single iodine solute atom on a substitutional site 4.0 Å below the (110) surface of rhodium / r2SCAN+rVV10 on rescaled rev-vdW-DF2 geometries (remark: the same calculation in rev-vdW-DF2 missed its lab check on pure metals) / I_Rh defect formation energy with chemical potentials fixed by gas-phase HI minus ½ H$_{2}$ for I and the elemental solid for Rh 2.32 eV / seg. energy (ref. like site at depth 5.2 Å, negative favors this site) -0.09 eV
•C≡Si3 center with H added close to the SiO$_{2}$/4H-SiC{0001} interface, 0.9 Å from the SiO$_{2}$/4H-SiC(000$\bar{1}$) C-face interface (interface 2), on the 4H-SiC side / hybrid DFT (HSE06) (remark: one site in one model; a lower structure may be missing; this method missed its lab check) / binding energy (positive if bound) relative to interstitial H 7.0 Å into the 4H-SiC (Fermi level at the VBM of 4H-SiC) 2.78 eV / binding energy (positive if bound) relative to interstitial H 7.0 Å into the 4H-SiC (Fermi level at mid-gap of 4H-SiC) 4.35 eV / binding energy (positive if bound) relative to interstitial H 7.0 Å into the 4H-SiC (Fermi level at the CBM of 4H-SiC) 1.94 eV
C54-titanium disilicide, interstitial F diffusion, path: the lowest for long-range travel along one line / RPBE (remark: not checked against measurements) / migration energy 0.24 eV
gaseous CH2FC / ωB97M-V//ωB97X-D3(BJ) (remark: not checked against measurements) / electron affinity (adiabatic, anion in loosely held pieces) 4.50 eV
gallium monoarsenide, antisite As on the Ga sublattice, charge +1, spin 1/2, about Td symmetry, nucleus: Ga with 4 As at 2.45 to 2.46 Å, 4.7 Å from the atom with the most spin, mean of 6 alike / r2SCAN on HSE06 geometries (remark: the isotropic part lacks core polarization; in a test radical the isotropic part was over 25% off the all-electron value) / isotropic hyperfine parameter a(⁶⁹Ga) 1.88 MHz / dipolar hyperfine coupling T(⁶⁹Ga) (A∥ = A$_{iso}$ + 2T) 0.09 MHz
PF$_{2}$* dissociation to PF* + F* at the (0001) surface of cobalt / RPBE//rev-vdW-DF2 (remark: not checked against measurements) / ΔE$_{r}$ (each adsorbed species calculated separately) 0.09 eV
copper dialuminide (I4/mcm), freestanding 1.12-nm-thick (101)-oriented thin film, 18-atomic-layer slab, Al-terminated on both sides, unrelaxed spacing of 0.34 Å to the subsurface Cu layer / RPBE on rescaled r2SCAN geometries (remark: not checked against measurements; partly reconstructed from the ideal cut) / energy ΔE above the bulk crystalline phase (T = 0 K) 0.166 eV/atom / (E − E$_{bulk}$)/A at 0 K (A the nominal surface area) 1.00 J m⁻²
the gas-phase dissociative ionization e⁻ + Ru(NH2) → Ru⁺ + NH2 + 2 e⁻ / PBE0-D3(BJ)//ωB97X-D3(BJ) (remark: not checked against measurements; an atom's spin-orbit lowering may be too small) / 0 K thermochemical limit for the reaction 9.93 eV
zinc blende Al0.75Sc0.25N with Gd on 4.17% of the cation sites, stress-free, one quasi-random Al34Sc12Gd2N48 cell / r2SCAN+rVV10 / effective coordination number around Al 4.0 / average first-shell bond length of Al 1.912 angstrom / effective coordination number around Sc 4.0 / average first-shell bond length of Sc 2.071 angstrom / effective coordination number around Gd 4.0 / average first-shell bond length of Gd 2.220 angstrom
P21/c monoclinic phase of HfO$_{2}$ with Mg dopants at 3.12% of cation sites and charge-neutralizing O vacancies at 1.56% of sites, -1% biaxial strain relative to the polar phase's (111) plane, lowest-energy orientation for this phase, one Hf$_{31}$MgO$_{63}$ SQS cell / HSE06 on r2SCAN+rVV10 geometries (remark: not checked against measurements; the monoclinic phase is strongly distorted) / highest occupied level relative to that of the polar Pca2_1 film, aligned at the anions -0.03 eV / E$_{CBM}$ − E$_{CBM}$(polar Pca21 film), aligned at the anions 0.20 eV
4H-SiC (P63mc), Mg on Si's site next to a vacancy of C, 4H polytype, charge -1, spin 1/2, on the hexagonal site of C and the quasi-cubic site of Si, about Cs symmetry, nucleus: C with 4 Si at 1.88 to 1.91 Å, 1.88 Å from the atom with the most spin / hybrid DFT (HSE06) / carbon-13 contact hyperfine coupling 18.9 MHz / dipolar part of the ¹³C hyperfine interaction, (A∥ − A$_{iso}$)/2 4.83 MHz / Voronoi atomic spin population ρ 0.050 electrons / s-orbital spin population in the atom's PAW sphere 0.003 electrons / local p-channel spin population (PAW-sphere projection) 0.021 electrons
aqueous conversion of [NiCl(OH)(H2O)4] (octahedral, triplet) to [NiCl(OH)(H2O)3] (square pyramidal, triplet), balanced with H2O(l) / LC-ωPBE-D3(BJ)/SMD//B3LYP-D4 with no outer waters (remark: not checked against measurements) / ΔG⦵ at 25 °C 6.9 kJ mol⁻¹
second intermediate in the aqueous cleavage of the Si-N bond of Si(OH)2-NH in the ring Si(OH)2NH(SiH2NH)3 (a cluster model of silicon nitride) by acid hydrolysis with H3O⁺, 3 further explicit waters, etchant at 1 mol/L, associative path; at this point: adduct / B3LYP-D4/C-PCM / r(Si–N_leaving) 2.147 angstrom
Re-substituted 2H-MoSe$_{2}$ (P63/mmc, 2% of Mo replaced, N_Re = 3.2×10²⁰ cm⁻³), ordered uncharged dopants in a bulk layered crystal, r2SCAN+rVV10-optimized lattice of the undoped material, spin-orbit effects ignored / LAK on r2SCAN+rVV10 geometries (remark: not checked against measurements) / height of the Fermi level above the conduction band bottom for rigid-band doping of the pure crystal to the same free-electron density 0.082 eV / electronic density of states at E$_{F}$ from the undoped band structure, rigidly filled with the same number of conduction electrons 6.1e+21 per eV per cm³
amorphous In-Ga-Zn oxide (In:Ga:Zn = 4:1:1), O atom (bonded to 2 In, 1 Ga and 1 Zn; 3.73 Å from the defect) at an O vacancy (charge 0; the missing O was bonded to 4 In; nearest metals In at 1.7 Å, In at 1.9 Å, In at 2.4 Å, In at 2.7 Å and In at 3.5 Å) / DFT (r2SCAN) (remark: such values missed their lab check; a learned potential made the glass) / oxygen-17 quadrupolar coupling C_Q -1.36 MHz / asymmetry parameter η of the electric field gradient tensor 0.16
β-Ga2O3 (C2/m), Mg on Ga's site next to interstitial H, charge +1, spin 1/2, on the Ga site with 6 O at a mean 2.00 Å, about C1 symmetry, nucleus: Mg with 6 O at 1.97 to 2.18 Å, part of the defect, 2.13 Å from the atom with the most spin / hybrid DFT (HSE06) (remark: the isotropic part lacks core polarization) / magnesium-25 hyperfine interaction along the principal axis of weakest coupling 1.61 MHz / ²⁵Mg principal hyperfine coupling constant of intermediate magnitude 2.48 MHz / principal value of A(²⁵Mg) with the greatest magnitude 2.49 MHz
HfF4(100) with one added HfF4 unit, ligand transfer F* + SiCl2(CH3)2 → Cl* + SiFCl(CH3)2, which hands Cl to the added Hf atom (originally bonded to 6 F), 1.52 nm² cell / r2SCAN+rVV10 (remark: this method missed its lab check on barriers) / forward activation barrier starting from the adsorbed reactant 0.65 eV / E$_{TS}$ relative to the separated reactants -0.05 eV / E$_{TS}$ − E$_{products}$(ads) 0.99 eV / overall activation barrier including product desorption (maximum energy increase from any state to a subsequent one) 0.83 eV
an adlayer of CH3C on Al/Ir-terminated IrAl(110), 1.02 nm² cell / rev-vdW-DF2 (remark: not checked against measurements; lies above a mixture of thinner and denser layers in rev-vdW-DF2) / mean formation energy per adsorbate at 8.8 per nm², against CH$_{4}$(g) and H$_{2}$(g) 2.44 eV
amorphous In-Ga-Zn oxide (In:Ga:Zn = 5:1:3), O atom (neighbours Ga at 1.83 Å (which has 4 O), Zn at 1.95 Å (4 O), Zn at 2.03 Å (5 O), In at 2.19 Å (5 O); 3.55 Å from the defect) at interstitial H (charge -1; as H on metal; nearest metals Zn at 1.7 Å, In at 1.9 Å, In at 2.9 Å, Zn at 3.1 Å and In at 3.5 Å) / LAK ΔSCF on r2SCAN geometries (remark: not checked against measurements; a learned potential made the glass; usually not the lowest form at this charge; includes a lasting rearrangement of the glass; without the cell's charged background, about 0.2 eV higher per unit of positive charge) / core-electron binding energy shift ΔCEBE of O 1s from the O mean in the defect-free film 0.41 eV
TiO$_{2}$ in the rutile structure, (110) film at -0.5% biaxial strain, space group Cmmm, the ideal rutile cell's axes a ≤ b, single domain at 0 K and fixed strain / DFT (LDA) (remark: the same calculation in r2SCAN+rVV10 missed its lab check; undoped rutile TiO2 comes out much too soft) / relative permittivity normal to the film between −1 and +1 MV/cm 178 / induced out-of-plane polarisation at a field of 1 MV/cm 15.71 μC/cm² / electrostatic energy density stored at 1 MV/cm along the film normal 6.81 J/cm³
gas-phase reaction [ZnClBr]2 → 2 ZnClBr / a collision-limit estimate on r2SCAN-D4//PBE0-D3(BJ) (remark: not checked against measurements) / log10 k$_{∞}$ (s⁻¹), upper bound, 200 °C 7.0 / log10 k$_{∞}$ (s⁻¹), upper bound, 300 °C 8.8 / log10 k$_{∞}$ (s⁻¹), upper bound, 400 °C 10.1
β-trisilicon tetranitride, N vacancy, N site type: 3 × Si at mean 1.74 Å, spin polarization 0 μB at q = -1 and 1 μB at q = -2, metastable minimum used for q = -2 / HISS (remark: this method missed its lab check) / (-2/-1) charge transition level above the VBM 5.70 eV / (-2/-1) charge transition level below the CBM 0.93 eV
hydroxylated bixbyite Y2O3(111), with 3.1 bridging OH per nm², reaction O-H* + MoO2Cl2 → O-MoO2Cl* + HCl (first ligand exchange), 1.94 nm² cell / transition-state theory on ωB97M-V//r2SCAN+rVV10 (remark: r2SCAN+rVV10 missed its lab check on barriers; a higher saddle may lie on the way; a lower path may exist) / log10(k/s⁻¹) from the adsorbed state at 100 °C -13.0 / log10(k/s⁻¹) from the adsorbed state at 200 °C -7.5 / log10(k/s⁻¹) from the adsorbed state at 300 °C -3.9 / log10(k/s⁻¹) from the adsorbed state at 400 °C -1.3
a-InGaZnO$_{4}$, In atom (bonded to 6 O at 2.15 to 2.24 Å), non-defective cell, melt-quench realization 1 / LAK on r2SCAN geometries (remark: such values missed their lab check, which had only other elements; a learned potential made the glass) / QCC C_Q for In-115 -130 MHz